{"formula": "amorphous InGaZnO4 of low density (4.75 g/cm³)", "case": "O atom (neighbours Zn at 1.98 Å (which has 4 O), In at 2.10 Å (4 O), Zn at 2.11 Å (4 O), In at 2.17 Å (5 O); 2.49 Å from the defect) at an O vacancy (charge +2; the missing O was bonded to 1 In, 1 Ga and 1 Zn; nearest metals Ga at 2.1 Å, In at 2.5 Å, Zn at 2.5 Å, In at 3.3 Å and Ga at 3.4 Å)", "xc": "HSE06 ΔSCF on r2SCAN geometries", "remark": "not checked against measurements; a learned potential made the glass; without the cell's charged background, about 0.2 eV higher per unit of positive charge", "O 1s binding energy relative to the average for oxygen in the defect-free film [eV]": 0.57}